Calculations on BaCuScS₃ in Cmcm with r2SCAN yield a mean static relative permittivity εs of 17.0, a mean polar optical phonon energy of 35 meV and a mean energy of the phonon modes ⟨Eph⟩ of 23 meV.
With r2SCAN, we obtain for ilmenite-type lithium metaarsenate (300 K) a grain-interior phonon thermal conductivity parallel to a at 100 nm grain size of 17 W/mK, a lattice contribution to the thermal conductivity along b within one grain of size 100 nm of 17 W/mK and a κL along c in a single 100 nm grain of 4.6 W/mK.
Calculations on MgGaVO₄ in P4₁22 with r2SCAN+U and HSE06 yield a frequency of the highest polar LO mode of 771 1/cm.
Calculations on Cu₂HgGeSe₂S₂ in Fmm2 with r2SCAN yield a mean atomic volume of 21.5 Å³ per atom.